Simulation summary

PET-OMAD-S (machine-learned potential) run on stannite-type MgCu2SnS4 finished: mean atomic volume = 20.2 Å³/atom
HSE run on barium zirconium tantalum oxide (Ba2ZrTaO6) (Fm-3m) finished: mean atomic volume = 14.2 Å³/atom
DFT-LDA run on barium cadmium bromide (Ba2CdBr6) (P-31m) finished: mean atomic volume = 33.1 Å³/atom
HSE run on calcium niobium boride (CaNbB4) (P6/mmm) finished: mean atomic volume = 10.4 Å³/atom